Computed values

Crystal, System, Method, Remark, Result
low-density a-InGaZnO₄ (ρ = 4.75 g/cm³), "O vacancy holding one H (charge 0; as H on metal; the missing O was bonded to 2 In and 1 Ga; nearest metals Ga at 1.6 Å, In at 2.3 Å, In at 3.2 Å, Ga at 3.3 Å and In at 3.6 Å)", HSE06 on r2SCAN geometries, not checked against measurements; a learned potential made the glass; this form is never the stable one in HSE06, "overall ESR hyperfine broadening from In, Ga and H nuclei (standard deviation σ) 841.3 mT; square root of the second central moment of the full EPR spectrum due to In, Ga and H hyperfine interactions without the nucleus contributing most 32.5 mT; normalized participation ratio of the spin density (~170-atom cell) 0.021"
amorphous In-Ga-Zn oxide (In:Ga:Zn = 1:3:2), "O vacancy (charge +1; the missing O was bonded to 1 In, 1 Ga and 1 Zn; nearest metals Ga at 1.7 Å, Zn at 2.0 Å, In at 2.5 Å, Ga at 3.1 Å and In at 3.5 Å)", LAK on r2SCAN geometries, not checked against measurements; a learned potential made the glass; this form is never the stable one in HSE06, "overall ESR hyperfine broadening from In, Ga and H nuclei (standard deviation σ) 61.6 mT; square root of the second central moment of the full EPR spectrum due to In, Ga and H hyperfine interactions without the nucleus contributing most 5.6 mT; normalized participation ratio of the spin density (~170-atom cell) 0.044"
amorphous Ga₂O₃, "interstitial H (charge 0; as H on metal; nearest metals Ga at 1.8 Å, Ga at 2.2 Å, Ga at 2.6 Å, Ga at 2.8 Å and Ga at 3.4 Å)", LAK on r2SCAN geometries, not checked against measurements; a learned potential made the glass; this form is never the stable one in HSE06, "overall ESR hyperfine broadening from In, Ga and H nuclei (standard deviation σ) 19.5 mT; square root of the second central moment of the full EPR spectrum due to In, Ga and H hyperfine interactions without the nucleus contributing most 9.6 mT; normalized participation ratio of the spin density (~180-atom cell) 0.019"